{"compound": "bare TiN(100) compared with a-Si3N4 terminated by 4.3 NH2 and 4.3 NH groups per nm²", "system": "initial uptake of tricarbonyl(1,3-cyclohexadiene)ruthenium after the inhibitor bis(dimethylamino)dimethylsilane (100 Pa; a full layer wherever it stays), precursor at 10 Pa", "method": "transition-state theory on optB88-vdW//r²SCAN+rVV10 (no better than guessing on published processes)", "remark": "r2SCAN+rVV10 missed its lab check on sticking probabilities; first steps on ideal surfaces, not a film's selectivity; one patch of a glass that a learned potential made; the limits are for a further step that takes 1 s or no time; the slab has a lower form; this approach missed its lab check on selectivity; uptake on TiN(100) is rough", "lower-bound estimate of the decadic logarithm of the uptake-rate ratio of TiN(100) to Si3N4 at 350 °C": 6.6, "upper bound on log10(r_TiN(100)/r_Si3N4) at 350 °C": 9.5}